{"compound": "In1 Ni1 Ti1 Zn1", "space_group": "No. 216", "method": "BEEF-vdW", "lowest optical phonon at the zone centre (negative if imaginary) [cm⁻¹]": 123.5}
{"compound": "H2 S1 Sc2 Se1", "space_group": "No. 164", "method": "DFT-r2SCAN", "lowest optical phonon at the zone centre (negative if imaginary) [cm⁻¹]": 149.7}
{"compound": "Ba2 Bi1 La1 O6", "space_group": "No. 12", "system": "-1.5% uniaxial strain along [010]", "method": "DFT-PBEsol", "lowest optical phonon at the zone centre (negative if imaginary) [cm⁻¹]": 58.32}
{"compound": "K3RbGe2As4", "space_group": "Cm", "system": "+2% uniaxial strain along [100], other dimensions held", "method": "DFT-PBEsol", "lowest optical phonon at the zone centre (negative if imaginary) [cm⁻¹]": 56.17}
{"compound": "BaBiPO6", "space_group": "P312", "method": "DFT-PBEsol", "lowest optical phonon at the zone centre (negative if imaginary) [cm⁻¹]": 92.63, "mean electronic relative permittivity": 4.442, "long-wavelength refractive index (mean over directions)": 2.108, "birefringence (extraordinary less ordinary index)": -0.423}
{"compound": "CsSrBiBr6", "space_group": "P312", "system": "+1.6% biaxial strain in the (11-20) plane, other dimensions held", "method": "DFT-PBEsol", "lowest optical phonon at the zone centre (negative if imaginary) [cm⁻¹]": 16.80, "mean electronic relative permittivity": 3.046, "long-wavelength refractive index (mean over directions)": 1.745}
{"compound": "Zr2TiCu", "space_group": "P4/mmm", "method": "SevenNet-0 (machine-learned potential)", "remark": "doubtful: it relaxed to a cell whose proportions differ from the given one's by over 8%", "lowest optical phonon at the zone centre (negative if imaginary) [cm⁻¹]": 95.32}
{"compound": "TiRh2Al3", "space_group": "P4/mmm", "system": "+1.5% biaxial strain in the (001) plane, other dimensions held", "method": "DFT-r2SCAN", "lowest optical phonon at the zone centre (negative if imaginary) [cm⁻¹]": 111.2}